We ran r2SCAN+rVV10 on the tetragonal MnGa (001)/orthorhombic NiGe (001) interface and found that its work of separation (WoS) is 3.38 J m⁻² and its d_min (film–substrate) is 2.40 Å.

When the tetragonal InGaP2 (001) [zincblende (100)]/tetragonal BiOF (001) interface is calculated with r2SCAN+rVV10, the work of separation (WoS) is 0.461 J m⁻², the d_min (film–substrate) is 2.06 Å and the dipole potential step across the interface is 1.25 eV.

When tetragonal GdVO4 (110) on an orthorhombic BaCO3 (100) substrate is calculated with r2SCAN+rVV10 with HSE06 band edges (remark: 4f levels left out), the valence band offset of GdVO4 with respect to BaCO3 is -0.604 eV and the conduction band offset of GdVO4 with respect to BaCO3 is -2.41 eV.

When a cubic Ni3Ge (110) contact on monoclinic YNbO4 (010) is calculated with r2SCAN+rVV10 with HSE06 band edges (remark: this method failed a lab check: a barrier's change between two metals on one substrate), the n-type Schottky barrier is 0.834 eV and the p-type Schottky barrier is 4.35 eV.

We ran r2SCAN+rVV10 on the hexagonal Pm (0001)/cubic PbSe (100) interface (remark: this method failed a lab check: work of separation) and found that its work of separation (WoS) is 2.01 J m⁻².

When amorphous Sc0.9Sr0.1O1.45 on 4H-SiC is calculated with r2SCAN with hybrid band edges (remark: a learned potential made the glass; this method failed a lab check: barrier for electrons), the conduction band offset (Sc0.9Sr0.1O1.45 relative to 4H-SiC) is 0.581 eV.

We ran r2SCAN+rVV10 with HSE06 band edges on R-3m Ge4As2Te7(0001) on R-3 ScCl3(0001) and found that its valence band offset of Ge4As2Te7 with respect to ScCl3 is 4.36 eV and its conduction band offset of Ge4As2Te7 with respect to ScCl3 is -0.629 eV.

We ran r2SCAN+rVV10 on the cubic RbCl (100)/orthorhombic Si2N2O (010) interface and found that its work of separation (WoS) is 1.45 J m⁻², its d_min (film–substrate) is 2.18 Å and its dipole potential step across the interface is -1.63 eV.

When a cubic TiN (100) contact on cubic LaAlO3 (110) is calculated with r2SCAN+rVV10 with HSE06 band edges (remark: this method failed a lab check: a barrier's change between two metals on one substrate), the n-type Schottky barrier is 0.510 eV and the p-type Schottky barrier is 4.36 eV.

We ran r2SCAN+rVV10 with HSE06 band edges on cubic CaF2 (110) on a rhombohedral LaAlO3 (10-14) substrate and found that its valence band offset of CaF2 with respect to LaAlO3 is -2.84 eV and its conduction band offset of CaF2 with respect to LaAlO3 is 1.40 eV.

When the InxAl1−xP (x = 0.25)/Al0.25Ga0.75As0.9375P0.0625 heterojunction, coherently strained to (001)-oriented In0.25Al0.75P is calculated with HSE06+SOC, the conduction band offset of Al0.25Ga0.75As0.9375P0.0625 with respect to In0.25Al0.75P is 0.366 eV, the valence band offset of In0.25Al0.75P with respect to Al0.25Ga0.75As0.9375P0.0625 is -0.809 eV, the computed band gap E_g of In0.25Al0.75P is 2.20 eV and the computed band gap E_g of Al0.25Ga0.75As0.9375P0.0625 is 1.75 eV.

When Au (111) in contact with CaF2 (111) (fluorite type) is calculated with r2SCAN+rVV10, the interface spacing is 2.73 Å.

We ran r2SCAN+rVV10 on P6/mmm TaB2(0001) on Cmm2 V2MoO8(010) and found that its d_min (film–substrate) is 1.94 Å and its dipole potential step across the interface is -1.95 eV.

We ran r2SCAN+rVV10 with HSE06 band edges on R-3m CuGaO2(01-12) on F-43m ZnSe(110) and found that its valence band offset of CuGaO2 with respect to ZnSe is -0.236 eV and its conduction band offset of CuGaO2 with respect to ZnSe is -0.137 eV.

We ran r2SCAN+rVV10 on an InOBr/MoSTe van der Waals heterostructure and found that its binding energy E_b is 12.7 meV Å⁻², its interlayer separation is 3.72 Å and its interlayer dipole step is 0.110 eV.

We ran r2SCAN+rVV10 on the tetragonal MnPt (001)/tetragonal ZnGa2Se4 (100) interface (remark: this method failed a lab check: work of separation) and found that its work of separation (WoS) is 1.52 J m⁻².

We ran r2SCAN+rVV10 on the orthorhombic ZrSi2 (001)/orthorhombic InS (010) interface, fit 3 and found that its d_min (film–substrate) is 2.19 Å and its dipole potential step across the interface is -1.65 eV.

We ran r2SCAN+rVV10 on Rh (111) in contact with TiN (001) (rock salt type) and found that its interfacial cleavage energy is 3.06 J m⁻², its metal–substrate work of adhesion W_a (not exceeding 2σ_metal) is 3.06 J m⁻², its Young–Dupré contact angle is 81.6 ° and its interface spacing is 2.18 Å.

When Cu2GaBSe4 [I-4] is calculated with r2SCAN, the r2SCAN electronic dielectric constant is 9.01.

We ran r2SCAN+rVV10 with HSE06 band edges on hexagonal MoSe2 (0001) on an orthorhombic MgNb2O6 (100) substrate and found that its valence band offset of MoSe2 with respect to MgNb2O6 is 1.37 eV and its conduction band offset of MoSe2 with respect to MgNb2O6 is -2.41 eV.

We ran HSE06 with r2SCAN's spin-orbit shift on a HfSeS/BiTeCl van der Waals heterostructure and found that its computed band gap E_g of BiTeCl is 1.54 eV and its computed band gap E_g of HfSeS is 1.41 eV.

When Pm-3m TbMg(110) on F-43m BeSe(110) is calculated with r2SCAN+rVV10, the d_min (film–substrate) is 2.80 Å and the dipole potential step across the interface is -0.180 eV.

We ran r2SCAN+rVV10 on the trigonal MgCl2 (0001)/cubic Na2Se (111) interface and found that its work of separation (WoS) is 0.159 J m⁻², its d_min (film–substrate) is 2.98 Å and its dipole potential step across the interface is -0.198 eV.

We ran r2SCAN+rVV10 on P4/nmm SrHCl(001) on P4mm BaTiO3(100) and found that its work of separation (WoS) is 0.728 J m⁻², its d_min (film–substrate) is 2.59 Å and its dipole potential step across the interface is -0.569 eV.

We ran r2SCAN+rVV10 with HSE06 band edges on trigonal CaCd2Sb2 (10-11) on a cubic InSb (110) substrate, fit 3 and found that its valence band offset of CaCd2Sb2 with respect to InSb is 0.166 eV and its conduction band offset of CaCd2Sb2 with respect to InSb is 0.657 eV.

When IrNi on amorphous ZrO2 is calculated with r2SCAN (remark: a learned potential made the glass), the Φ_m,vac (separated metal slab) is 4.72 eV and the work of adhesion W_ad for rigid separation is 2.14 J m⁻².

When a cubic PdAs2 (110) contact on tetragonal HfO2 (100) is calculated with r2SCAN+rVV10 with HSE06 band edges (remark: this method failed a lab check: a barrier's change between two metals on one substrate), the n-type Schottky barrier is 2.54 eV and the p-type Schottky barrier is 3.76 eV.

We ran r2SCAN+rVV10 with HSE06 band edges on Fm-3m Rh(111) on Cmc21 BaMgF4(010) (remark: this method failed a lab check: a barrier's change between two metals on one substrate) and found that its n-type Schottky barrier is 3.52 eV and its p-type Schottky barrier is 5.94 eV.

When Fm-3m BaS(100) on Fm-3m SrO(100) is calculated with r2SCAN+rVV10 with HSE06 band edges, the valence band offset of BaS with respect to SrO is 0.0688 eV and the conduction band offset of BaS with respect to SrO is -1.64 eV.

When Y0.7Ti0.3O1.65 on GaN is calculated with dielectric-dependent PBE0 (remark: a learned potential made the glass), the computed insulator band gap is 5.52 eV.

When the hexagonal Zr (0001)/monoclinic Al2O3 (100) interface is calculated with r2SCAN+rVV10 (remark: this method failed a lab check: work of separation), the work of separation (WoS) is 1.31 J m⁻².

When the tetragonal Cu2ZnGeSe4 (001)/orthorhombic AlInN2 (100) [wurtzite (11-20)] interface is calculated with r2SCAN+rVV10, the work of separation (WoS) is 1.28 J m⁻², the d_min (film–substrate) is 1.92 Å and the dipole potential step across the interface is -0.0561 eV.